DFT results

formula & space group & system & expt. & theory & remark & result \\
\hline
Ba3Ti2O6 & I4/mmm & - & - & DFT-r2SCAN & - & bulk modulus B 107 GPa \\
AgMg5 & P-62m & - & - & DFT-PBEsol & - & average DOS within approximately ±0.4 eV of the Fermi level 0.308 states/eV per atom; highest zone-center phonon frequency of the computed cell 279.6 cm-1 \\
Pb3As4 & P-43m & - & - & TPSS & - & enthalpy of formation 0.24 eV per atom \\
Sc$_2$S$_3$ & #15 & - & Sc2S3 (Fddd): formation enthalpy = -1171.5 kJ/mol, or -2.4284 eV/atom (298 K) & LAK & doubtful: it includes the strain energy of another functional's geometry & enthalpy of formation -2.18 eV per atom \\
ordered Ga$_{0.5}$Al$_{0.5}$N & #129 & - & - & HSE06+BSE & - & refractive index at 589 nm including excitonic effects 2.437 \\
Cd$_2$Ge$_2$AsP$_3$ & #5 & +1% strain applied along the [100] axis & - & SG4 & - & strain energy per atom 0.484 meV atom⁻¹; applied uniaxial stress (σ > 0 for tension) 0.723 GPa \\
Bi$_2$SnPd & #65 & - & - & DFT-r2SCAN & - & average DOS within approximately ±0.2 eV of the Fermi level 0.562 states/eV per atom \\
ordered Zn$_{0.5}$Hg$_{0.5}$Se & #8 & +2% [001] uniaxial strain, lateral dimensions fixed & - & Stillinger-Weber (force field) & without LO-TO splitting & ω$_{max}$(Γ) 308 cm-1 \\